Calculated properties

ZrSi2 in Cmcm, S migration by the interstitial mechanism, at rest S takes a site of Si and pushes that atom out, in the fastest direction, along [100], under 1 bar of S2, as if the solution stayed dilute and no compound formed
functional: r2SCAN+rVV10 + harmonic transition-state theory on rescaled r2SCAN geometries and vibrations
remark: not checked against measurements; one saddle of the network is mostly a move of host atoms, with an assumed prefactor
log10 of the permeability in atoms/(m s) (100 °C): -30.6
log10 of the permeability in atoms/(m s) (400 °C): -9.2
log10 of the permeability in atoms/(m s) (800 °C): 0.7

rutile titanium dioxide in P42/mnm, tetragonal, molybdenum incorporated on the titanium sublattice (MoTi), net spin moment: 1 μB for charge +1, 2 μB for charge 0
functional: HSE06
remark: depends on the cell's size; the host also self-traps holes; such barriers missed their lab check, and real ones can be far lower
classical capture barrier from the configuration-coordinate curves (hole capture at charge 0): 1.23 eV
Marcus capture barrier (hole capture at charge 0): 0.76 eV

bare α-Al2O3(1-102), ordered monolayer of the thiol C10H5F17S (R-SH → RS* + H*, R = 1H,1H,2H,2H-perfluorodecyl, H* on a surface anion), 2.05 molecules per nm², 1 per cell
functional: rev-vdW-DF2
remark: not checked against measurements
reaction energy per molecule (from the uncoated surface and the gas, negative if favourable): -2.25 eV
reaction energy per area (from the uncoated surface and the gas, negative if favourable): -4.6 eV/nm²

clean (111) surface of iridium, band of the antisymmetric deformation of CH3 bonded to C (4 modes per cell) at the reacting site before the step ZnEt* → Zn* + Et* (earlier: ZnEt2 dissociates at its bond to Et), in-plane cell area of 1.0 nm²
functional: rev-vdW-DF2
remark: such values missed their lab check in r2SCAN+rVV10
harmonic wavenumber (intensity-weighted mean): 1415 cm-1

hexagonal gallium nitride, tin–iron defect pair (SnGa–FeGa), charge 0, spin 2, about Cs symmetry, nucleus: Sn with 4 N at 2.00 to 2.07 Å, part of the defect, 3.25 Å from the atom with the most spin
functional: r2SCAN on HSE06 geometries
remark: the isotropic part lacks core polarization
isotropic ¹¹⁹Sn hyperfine coupling a: 42.2 MHz
axial ¹¹⁹Sn hyperfine coupling b (A∥ = a + 2b): -0.97 MHz

monoclinic Hf0.5Zr0.5O2 of space group P21/c doped with Al at a 3.12% cation-site fraction and H at a 1.56% anion-site fraction, fully relaxed Zr16Hf15AlO63H supercell, one special quasi-random structure
functional: HSE06
remark: not checked against measurements
calculated band gap (counting any defect levels): 5.3 eV

p(2×2) asymmetric-dimer reconstruction of clean Ge(100), N atom (in C4H13N2Si; bonded to 2 C and Si, and to Ge of the surface) of the adsorbed product of the step SiH(NMe2)3 → SiH(NMe2)2* + NMe2*, θ = 0.78 nm⁻²
functional: PBEsol ΔSCF on r2SCAN+rVV10 geometries
remark: not checked against measurements; the product may have lower forms
core-level N 1s binding-energy shift (relative to N bonded to 2 C and Si in gaseous SiH(NMe2)3): 0.54 eV

monoclinic ZrO2(010) between TiN(001) electrodes with 5.5 more O per nm², O atom (bonded to 2 Zr at 1.98 to 2.39 Å and 1 Ti at 1.99 Å; 2.7 Å from the defect's centre; 2.1 Å into the monoclinic ZrO2(010) from the electrode's outer plane) at Cl on N's site (in the electrode's outer plane) in a stack
functional: PBEsol ΔSCF on r2SCAN geometries
remark: atoms' shifts narrowly missed their lab check; one small model of the interface; the oxide's binding energies are probably too high
core-level O 1s binding energy (from the Fermi level, calibrated to one measured line): 529.90 eV

the gas-phase ligand exchange WHF5 + AlH3 → WH2F4 + AlH2F
functional: transition-state theory with Eckart tunneling on ωB97M-V//ωB97X-D3(BJ)
remark: not checked against measurements; in ωB97M-V at 300 °C it's limited by collisions, so only an upper bound; one step's saddle wasn't found in DFT; overstated, as the saddle lies below the reactants; the pair may be trapped as a complex
log10 of the reaction probability per collision (100 °C, high-pressure limit): 0.0
log10 of the reaction probability per collision (200 °C, high-pressure limit): 0.0
log10 of the reaction probability per collision (300 °C, high-pressure limit): 0.0
log10 of the reaction probability per collision (400 °C, high-pressure limit): 0.0

lone nickel adatom on monolayer MoSe2
functional: PBEsol
remark: the same calculation in r2SCAN+rVV10 missed its lab check on metal adatoms
adsorption energy from the free atom (negative if bound): -3.594 eV

β-gallium oxide, lithium–zinc defect pair (Li(i)–Zn(Ga)), charge +2, spin 1, on the Ga site with 4 O at a mean 1.84 Å, about Cs symmetry, nucleus: Ga with 4 O at 1.82 to 1.86 Å, 3.25 Å from the atom with the most spin, mean of 2 alike
functional: r2SCAN on HSE06 geometries
remark: the isotropic part lacks core polarization; in a test radical the isotropic part was over 25% off the all-electron value
isotropic ⁶⁹Ga hyperfine coupling a: -13.4 MHz
axial ⁶⁹Ga hyperfine coupling b (A∥ = a + 2b): 0.32 MHz

gaseous CuF(hfac), name: fluoro(hexafluoroacetylacetonato)copper
functional: binary-encounter-Bethe (BEB) theory on G0W0 levels//ωB97X-D3(BJ)
remark: not checked against measurements
electron-impact ionization rate coefficient (Maxwellian electrons, kT = 2 eV): 1.2e-16 m³/s
electron-impact ionization rate coefficient (Maxwellian electrons, kT = 3 eV): 1.4e-15 m³/s
electron-impact ionization rate coefficient (Maxwellian electrons, kT = 5 eV): 1.3e-14 m³/s
electron-impact ionization rate coefficient (Maxwellian electrons, kT = 10 eV): 9.1e-14 m³/s

Re at the coincidence interface of Mo(110) with N-terminated wurtzite AlN(000-1), one solute atom per 0.84 nm², matched at 6:5 surface cells, rotated by 19.5°, AlN strained by 1.4% and -0.6%
functional: PBEsol
remark: not checked against measurements; an idealized interface, with no sites tried inside the AlN
segregation energy from a substitutional site in bulk Mo (negative if bound) (most stable site): -0.07 eV

Ti in P63/mmc, free-standing 0.87 nm diameter [2-1-10] nanowire, 10 atoms per repeat
functional: PBEsol on rescaled r2SCAN geometries
remark: functionals differ widely on its moments
density of states at the Fermi level: 1.41 states/(eV atom)

Zr substituting for Ni at the Σ5 (210)[001] symmetric tilt grain boundary in CsCl-type NiAl, one Zr atom per 0.37 nm² of boundary, pulled along its normal at 0 K with the lateral lattice held, 88-site bicrystal 5.7 Å across at its narrowest with boundaries 14 Å apart, strain counted from the clean bicrystal's length
functional: r2SCAN
distance between the Al-Ni neighbours that the load stretches most (at 0% strain): 2.56 Å
radius of the largest void, to the nearest nucleus (at 0% strain): 2.0 Å

tungsten in Im-3m, cubic, Ag impurity on the (110) surface, unreconstructed vicinal (5 4 -1) surface, steps along [1-11], terrace width 11.6 Å, one Ag per 8.2 Å of step length, Ag substituting for a step-edge W atom
functional: PBEsol
height above the unrelaxed step edge: 0.09 Å
offset from the unrelaxed step edge towards the lower terrace: 0.02 Å
shortest Ag-W distance: 2.78 Å

gas-phase ligand metathesis V(N(CH3)2)4 + AlH3 → VH(N(CH3)2)3 + AlH2(N(CH3)2)
functional: ωB97M-V//ωB97X-D3(BJ)
Eckart tunneling factor at the highest transition state (100 °C): 1
Eckart tunneling factor at the highest transition state (200 °C): 1
Eckart tunneling factor at the highest transition state (300 °C): 1
Eckart tunneling factor at the highest transition state (400 °C): 1

reaction 3/2 [RhCl(PF3)2]2(g) + 11/2 SiH4(g) → Rh3Si4(s) + 6 PF3(g) + 3/2 SiCl2(g) + 11 H2(g)
functional: ωB97M(2) with measured sublimation enthalpies and rev-vdW-DF2's formation energy of the solid
remark: the same calculation in ωB97M-V missed its lab check
reaction enthalpy at 298 K: -2.12 eV

a-GaZnO (Ga:Zn = 5:1), O atom (bonded to 3 Ga; 3.35 Å from the defect) at interstitial H (charge +1; as a hydroxyl; nearest metals Ga at 2.4 Å, Zn at 2.5 Å, Ga at 3.0 Å, Ga at 3.1 Å and Ga at 3.2 Å)
functional: r2SCAN
remark: not checked against measurements; a learned potential made the glass; without the cell's charged background, about 0.2 eV higher per unit of positive charge; with the core hole its sign may differ
initial-state O 1s binding-energy shift (relative to its element's mean in the defect-free film): 0.09 eV
initial-state O 1s binding-energy shift (relative to the same atom without the defect): 0.41 eV

the second transition state in the aqueous oxidation of the Si-P bond of SiH2(OH)-PH2 (a cluster model of phosphorus-doped silicon) by peracetic acid with HF, 3 further explicit waters, etchant at 1 mol/L, its parts already together, multistep oxidation; at this point: P-O forms, Si-P breaks, O-O breaks and 2 H transfers
functional: B3LYP-D4/C-PCM
Si-P distance (bond to the leaving group): 2.366 Å
magnitude of the imaginary frequency: 284 cm-1

SiO2(101) (α-cristobalite, 4.9 single silanols/nm²), band of the bend of OH bonded to Si (mixed with the Si-O stretch of OH bonded to Si; one mode per cell) at the reacting site after the step O-MoCl4* + H2S → O-MoCl3(SH)* + HCl (earlier: MoCl5 binds at O-H and loses Cl as HCl), in-plane cell area of 1.6 nm²
functional: r2SCAN+rVV10
remark: such values missed their lab check in r2SCAN+rVV10; the product may have lower forms
harmonic wavenumber: 994 cm-1

protolytic elimination of HBr from WBr5 + PH3 to form W(PH2)Br4 in the gas phase
functional: r2SCAN-D4//ωB97X-D3(BJ)
remark: the same calculation in ωB97M-V missed its lab check on activation energies; strong spin-orbit coupling is left out
activation enthalpy at 298 K (from separated reactants, doublet path): 59.1 kJ/mol

Hf0.5Zr0.5O2:S in the polar Pca21 orthorhombic phase, 6.25% anion-site substitution, stress-free, single Hf16Zr16O60S4 special quasirandom structure, collective polarization reversal through the nonpolar tetragonal intermediate
functional: r2SCAN+rVV10
remark: not checked against measurements; the tetragonal structure is no minimum here, so the path may pass by others
energy of the reversed state relative to the start, with the dopants left in place: 0.1 meV per formula unit
spontaneous polarization (half the charge switched along c): 65.8 μC/cm²

amorphous In-Zn oxide (In:Zn = 2:1), O atom (bonded to 1 In and 3 Zn; 2.78 Å from the defect) at interstitial H (charge -1; as H on metal; nearest metals Zn at 1.7 Å, In at 1.9 Å, Zn at 2.8 Å, Zn at 3.0 Å and Zn at 3.4 Å)
functional: r2SCAN
remark: such values missed their lab check; a learned potential made the glass; usually not the lowest form at this charge; includes a lasting rearrangement of the glass; the sign means little, as η is near 1
quadrupole coupling C_Q of ¹⁷O: 1.82 MHz
field-gradient asymmetry η: 0.95